First-principles data

hydroxyl-terminated m-HfO2 (-111), 2.3 terminal plus 2.3 bridging OH per nm², at a HCl coverage of 4.6 per nm², surface area of 1.31 nm² per cell; r2SCAN+rVV10; mean Bader charge (added Cl bonded to 1 Hf) -0.71 e; mean Cl-Hf bond length (added Cl bonded to 1 Hf) 2.548 Å